| Compound | Symmetry | Case | Functional | Remark | Result | expt. |
|---|---|---|---|---|---|---|
| NaZnF3 | Pm-3m | - | PBE | - | maximum zone-centre vibrational frequency of the computational cell 542.4 1/cm | - |
| Al3 As2 In2 P3 | #160 | - | PBEsol | - | unit cell dimension a 4.045 Å; lattice parameter c 49.43 Å; mass per unit volume 3.936 g/cm3; mean NN distance 2.412 Å; shortest interatomic distance 2.355 Å | - |
| Ga7 In1 Se8 | #111 | - | PET-OMat-S (machine-learned potential) | - | heat of formation -0.42 eV per atom | - |
| ZnSnO₃ (zinc metastannate) | #12 | (100) surface, film 10.4 angstroms in thickness | MS2 | - | EA 5.15 eV | - |
| Hf1 Mo1 N2 | #187 | (11-20) surface, film 7.4 angstroms in thickness | r2SCAN | - | E_vac − EF 3.98 eV | - |
| Co1 Ge1 Ni1 Si1 | #11 | (010) surface, film 6.5 angstroms in thickness | PBE | - | mean density of states in a window of roughly ±0.2 eV centred on EF 0.661 states/eV per atom | - |
| Al1 As2 Ga3 P2 | #160 | neutral As_P defect (site 2 of 2), 32-atom simulation cell, with respect to the elemental phases | revPBE | doubtful | formation energy 0.10 eV | - |
| Co1 Ni2 Si6 | #164 | Zn_Ni defect, 1 of 8 replaced | PET-OMat-S (machine-learned potential) | - | energy of substitution 2.88 eV | - |
| rutile vanadium dioxide | #136 | (100) surface, film 9.1 angstroms in thickness | PBEsol | - | surface formation energy 0.71 J m⁻² | - |
| Ag1 Ti2 Zn1 | #123 | (110) surface, film 4.0 angstroms in thickness | LDA | doubtful: it includes the strain energy of another functional's geometry | surface formation energy 1.90 J m⁻² | - |
| FeS (iron(II) sulfide) | #129 | neutral Va_S defect, Fe-rich limit, 32-atom supercell | vdW-DF-cx | doubtful: it includes the strain energy of another functional's geometry | formation energy 3.17 eV | - |
| La2 Nb1 O7 Y1 | #40 | - | LDA | - | average volume per atom 13.6 Å³ per atom | - |
| Ga1 In1 S2 | #160 | - | PBE+D3(BJ) | - | lowest optical phonon frequency at Γ (imaginary shown as negative) 55.70 1/cm | - |
| BN | P-6m2 | - | LDA | - | heat of formation -1.53 eV per atom | BN (hexagonal, P63/mmc): formation enthalpy = -252.5 kJ/mol (298 K) |
| GeSi3O8 | P2/m | neutral Ge vacancy, 48-atom cell | PBEsol | - | mean radial displacement of the defect's first coordination shell (positive outward) 0.045 Å; maximum host-atom displacement Δr_max 0.155 Å | - |
| Janus SnSSe | P3m1 | sheet, 5 layers | HSE06@PBE | doubtful | valence band maximum below the vacuum level 6.83 eV | - |
| PbF₄ (lead tetrafluoride) | #139 | sheet, 3-layer-thick film | r2SCAN+D3(BJ) | - | valence band maximum below the vacuum level 11.20 eV | - |
| Al6 Cu1 Pt2 | #139 | - | SevenNet-0 (machine-learned potential) | - | bulk modulus B 111 GPa | - |
| Ge1 N2 O1 Si1 | #4 | - | PBE | - | θD from the mean sound velocity 629.4 K | - |
| Ag1 In1 Li4 Sn2 | #166 | Zn_Ag defect, 1 of 4 replaced | PBEsol | - | mean density of states in a window of roughly ±0.4 eV centred on EF 0.274 states/eV per atom | - |
| Ba5 Si3 | #130 | neutral Va_Si defect (next to 9 Ba), 32-atom supercell | PBEsol | - | mean density of states in a window of roughly ±0.4 eV centred on EF 0.728 states/eV per atom | - |
| La1 O1 Sb1 Zn1 | #129 | (100) surface, film 8.4 angstroms in thickness | r2SCAN | - | EA 2.31 eV | - |
| GeSi2C2Sn | P3m1 | neutral O interstitial, 24-atom cell | PBEsol | - | maximum host-atom displacement Δr_max 0.544 Å | - |
| η-AuSn4 | Ccce | (001) surface, 13.1 Å film | PBE | - | mean NN distance 2.837 Å; film thickness (nucleus to nucleus) 12.14 Å; shortest interatomic distance 2.755 Å | - |
| Au1 Cu1 Sn8 | #21 | (010) surface, film 17.6 angstroms in thickness | PBE | doubtful | mean density of states in a window of roughly ±0.2 eV centred on EF 0.506 states/eV per atom | - |
| Bi3 Se1 Te2 | #156 | neutral Va_Te defect (site 4 of 4), 36-atom simulation cell, with respect to the elemental phases | PBE+D3(BJ) | - | formation energy 1.91 eV | - |
| Br1 Cl1 N2 Ti2 | #25 | sheet, 3-layer-thick film | LDA | doubtful | EA 5.85 eV | - |
| A-type lanthana | - | (0001) surface, film 6.0 angstroms in thickness | PBE | - | surface formation energy 0.67 J m⁻² | - |
| CdHgTe2 | P3m1 | - | optB88-vdW | doubtful: it includes the strain energy of another functional's geometry | heat of formation -0.19 eV per atom | - |
| Fe1 I6 Ti1 | #146 | - | HSEsol | doubtful | largest on-site spin moment 3.884 μ_B | - |
| Si₂N₂O (disilicon dinitride oxide) | #36 | As_O defect, 1 of 6 replaced | PBEsol | - | unit cell dimension a 9.188 Å; cell parameter along the b axis 5.509 Å; lattice parameter c 4.858 Å; average bond length at the dopant site (2 nearest neighbors) 2.285 Å; ΔV_atom/V_atom 2.455 % | - |
| In5Ga2AlP8 | Pm | - | PET-OMAD-S (machine-learned potential) | - | bulk modulus B 69 GPa | - |